- BaAs2 (C2/c): DFT-r2SCAN heat of formation -0.9 eV per atom
- Sr2CaAlN3 (P4/mmm): DFT-PBEsol heat of formation -0.8 eV per atom
- B$_3$AlN$_3$As (Cm): r2SCAN+D3(BJ)-ATM heat of formation -0.7 eV per atom
- ordered SnZnS$_{0.5}$Se$_{1.5}$ (R3m): MACE-MPA-0 (machine-learned potential) heat of formation -0.5 eV per atom
- ZnSc$_2$GeN$_4$ (Pm): DFT-r2SCAN heat of formation -1.0 eV per atom
- ordered Ba$_2$In$_{0.5}$Ga$_{2.5}$Si (Imm2): r2SCAN+D3(BJ)-ATM heat of formation -0.5 eV per atom
- V$_2$TiWS$_8$ (Pmm2): optB86b-vdW (remark: doubtful: it includes the strain energy of another functional's geometry) heat of formation -1.1 eV per atom
- fluorite-type germanium dioxide: DFT (LDA) heat of formation -1.3 eV per atom [measured: GeO2 (hexagonal, P3121): formation enthalpy = -132.6 kcal/mol]